Calculated properties

* ferroelectric LiNbO3 (R3c), neutral Li-on-Nb antisite, 40-atom cell: DFT-PBEsol cell spin magnetic moment 4 μ_B, maximum local spin moment 0.769 μ_B
* graphite (carbon) (P6_3/mmc), V_{C}[0] center (site 1 of 2), simulation box of 36 atoms: optB88-vdW (remark: doubtful: the moment doesn't fit the electron count, so bands are partly filled on this k-mesh) cell spin magnetic moment 0.752 μ_B, maximum local spin moment 0.199 μ_B
* TaNbO5 (Pmc21), neutral O vacancy (next to 1 Nb and 1 Ta), 28-atom cell: DFT (LDA) (remark: doubtful) cell spin magnetic moment 0.271 μ_B, maximum local spin moment 0.075 μ_B
* HfMg2SiO6 (R3), Mg_{Si}[0] center, simulation box of 40 atoms: DFT-r2SCAN cell spin magnetic moment 2 μ_B, maximum local spin moment 0.167 μ_B
* ordered KTa0.5Nb0.5O3 (Fm-3m), Ru_{Ta} center, 1/4 substitution: RPBE cell spin magnetic moment 3 μ_B, maximum local spin moment 1.398 μ_B
* K2Sb2ZrS6 (P-3), neutral Sb vacancy, 33-atom cell: DFT-PBEsol (remark: doubtful) cell spin magnetic moment 0.359 μ_B, maximum local spin moment 0.013 μ_B
* GeCrTe3, Ga_{Cr} center in a sheet, 1/6 substitution: DFT-PBEsol cell spin magnetic moment 15 μ_B, maximum local spin moment 2.997 μ_B
* Zn4CdMgO6 (P1), N_{O} center (site 2 of 6), 1/12 substitution: DFT-PBEsol (remark: doubtful: the moment doesn't fit the electron count, so bands are partly filled on this k-mesh) cell spin magnetic moment 0.877 μ_B, maximum local spin moment 0.290 μ_B
* CuCdMg4O6 (P2/m), V_{O}[0] center (site 1 of 4), simulation box of 24 atoms: DFT (LDA) (remark: doubtful: the moment doesn't fit the electron count, so bands are partly filled on this k-mesh) cell spin magnetic moment 0.872 μ_B, maximum local spin moment 0.383 μ_B
* ordered Ge0.125Si0.875C (P3m1), Ga_{Si} center (site 6 of 7), x_Ga = 4.76%: DFT-HSE06 (remark: doubtful) cell spin magnetic moment 0.000 μ_B, maximum local spin moment 0.000 μ_B
* ZnGa2O4 (zinc gallate) (I4_1/amd), Au_{Zn} center, 1/4 substitution: PW91 cell spin magnetic moment 0.999 μ_B, maximum local spin moment 0.467 μ_B
* Ga3Al2N5 (Cm), neutral N vacancy (site 3 of 5), 30-atom cell: DFT-r2SCAN cell spin magnetic moment 1 μ_B, maximum local spin moment 0.109 μ_B
* ordered Ge0.5Si0.5O2 (Cc), Al_{Si} center, x_Al = 25%: DFT-r2SCAN cell spin magnetic moment 1 μ_B, maximum local spin moment 0.192 μ_B
* ordered In0.375Ga0.375Al0.25N (P3m1), V_{Ga}[0] center (site 3 of 3), simulation box of 48 atoms: DFT (LDA) (remark: doubtful: the moment doesn't fit the electron count, so bands are partly filled on this k-mesh) cell spin magnetic moment 2.775 μ_B, maximum local spin moment 0.710 μ_B
* galena (lead sulfide) (Fm-3m), V_{S}[0] center, simulation box of 32 atoms: DFT-HSE06 cell spin magnetic moment 0.000 μ_B, maximum local spin moment 0.000 μ_B
* ordered Hf0.5Zr0.5STe, V_{Te}[0] center (next to 1 Hf and 2 Zr) in a sheet, simulation box of 36 atoms: DFT-PBE (remark: doubtful: the moment doesn't fit the electron count, so bands are partly filled on this k-mesh) cell spin magnetic moment 1.499 μ_B, maximum local spin moment 0.124 μ_B
* ordered In1.5Al0.5S3 (R3), Sn_{In} center (site 1 of 3), 1/9 substitution: DFT (LDA) (remark: doubtful) cell spin magnetic moment 0.074 μ_B, maximum local spin moment 0.018 μ_B
* Sn4Ge3Si5 (Cm), V_{Ge}[0] center (next to 3 Si and 1 Sn), simulation box of 36 atoms: DFT (LDA) (remark: doubtful) cell spin magnetic moment 0.000 μ_B
* GaF3 (R-3c), Fe substituting for Ga, 1 in 8: LAK cell spin magnetic moment 5 μ_B, maximum local spin moment 4.329 μ_B
* ordered CoGe0.25Si0.75 (R3), Ga_{Ge} center, 1/4 substitution: DFT-PBEsol (remark: doubtful) cell spin magnetic moment 0.243 μ_B, maximum local spin moment 0.023 μ_B
* ZnGeN2 (zinc germanium nitride) (P3m1), Fe_{Ge} center, 1/9 substitution: DFT-PBE (remark: doubtful: the moment doesn't fit the electron count, so bands are partly filled on this k-mesh) cell spin magnetic moment 4.245 μ_B, maximum local spin moment 3.119 μ_B
* ordered Mg0.5Cd0.25Zn0.25S (R3m), P_{S} center (next to 1 Mg and 3 Zn), 1/16 substitution: DFT-r2SCAN (remark: doubtful) cell spin magnetic moment 1.001 μ_B, maximum local spin moment 0.310 μ_B
* calcite calcium carbonate (R-3c), Cu_{Ca} center, x_Cu = 16.7%: DFT-PBEsol cell spin magnetic moment 1 μ_B, maximum local spin moment 0.619 μ_B
* ordered InTe0.25Se0.25S0.5 (P3m1), In_{S}[0] center (site 1 of 2), simulation box of 32 atoms: DFT (LDA) (remark: doubtful) cell spin magnetic moment 0.327 μ_B, maximum local spin moment 0.087 μ_B